Computed values

BaHSI (P63mc, no. 186), neutral vacancy on the H sublattice, simulation box of 32 atoms / LMBJ (remark: doubtful: differences from other cells or methods may come from unequal k-meshes, smearings or other settings) / maximum spin magnetic moment on a single atom: 0.596 μB
SrRuTeO6 (P312) / DFT-HSE06 / maximum spin magnetic moment on a single atom: 1.338 μB